Tl2Ti4O9 (C2/m) | r²SCAN | formation energy: -2.9 eV per atom